DFT results

Task: estimate the r2SCANh result for layered LiCoO2 (R-3m).
Answer: calculated electronic band gap 3.43 eV

Q: What does r2SCAN+rVV10 give for CuFe2O4H (#166)?
A: The calculated electronic band gap is 0.71 eV.

Q: What does DFT-HSE06 give for CaMgSn2Te4 (#99)?
A: The calculated electronic band gap is 0.33 eV.

Q: What does DFT-HSE06 give for Li3Nb3MoRu4Ge4 (#160)?
A: The calculated electronic band gap is 0.69 eV.

Task: estimate the DFT-HSE06 result for BNH (#8).
Answer: calculated electronic band gap 5.34 eV

Q: What does DFT-HSE06 give for Pb7Mn2Si6O21 (#161)?
A: The calculated electronic band gap is 3.94 eV.

Task: estimate the DFT-HSE06 result for CsCuTeSe3 (#198).
Answer: calculated electronic band gap 2.26 eV

Task: estimate the G0W0 with spin-orbit coupling result for Pb2GeTa4O13 (P21).
Answer: calculated electronic band gap 3.87 eV

Q: What does DFT-HSE06 give for KNaRuOsO6 (P63mc)?
A: The calculated electronic band gap is 1.13 eV.

Q: What does DFT-r2SCAN give for Ag (I-43d)?
A: The calculated electronic band gap is 0.00 eV.
In the lab, Ag (phase not stated) shows a band gap of 0 eV (a metal, no gap).

Task: estimate the evGW0 result for Si5As6H2 (#217).
Answer: calculated electronic band gap 2.48 eV

Task: estimate the DFT-HSE06 result for Ge3As2P (#12).
Answer: calculated electronic band gap 0.85 eV

Q: What does r2SCAN+rVV10 give for LaLuTe2 (#166)?
A: The calculated electronic band gap is 0.00 eV.

Q: What does DD-RSH-CAM with spin-orbit coupling give for ZnGe4Te5 (#156)?
A: The calculated electronic band gap is 0.80 eV.

Task: estimate the DFT-r2SCAN result for CaAl3 (#221).
Answer: calculated electronic band gap 0.00 eV

Q: What does DFT-HSE06 give for CsKHg2Cd4Te7 (#35)?
A: The calculated electronic band gap is 1.70 eV.

Task: estimate the r2SCANh result for In4Sn2RuSi2O9 (#139).
Answer: calculated electronic band gap 2.01 eV

Q: What does DFT-HSE06 give for CuBe22BSe24 (#111)?
A: The calculated electronic band gap is 3.01 eV.

Q: What does DFT-HSE06 give for LuSi3O (#164)?
A: The calculated electronic band gap is 1.27 eV.

Q: What does DFT-HSE06 give for AlTeI (Pnma)?
A: The calculated electronic band gap is 2.32 eV.

Task: estimate the r2SCAN+rVV10 result for K2Nd3Te2Se2S (#160) (remark: 4f levels left out).
Answer: calculated electronic band gap 0.00 eV

Q: What does G0W0 with spin-orbit coupling give for cubic BaZrO3 (Pm-3m)?
A: The calculated electronic band gap is 5.13 eV.
As measured, it has a band gap of 5.3 eV (cubic perovskite).

Task: estimate the DFT-r2SCAN result for Zr2AsSe (#123).
Answer: calculated electronic band gap 0.00 eV

Task: estimate the DFT-HSE06 result for DySi3O (#164) (remark: 4f levels left out).
Answer: calculated electronic band gap 1.10 eV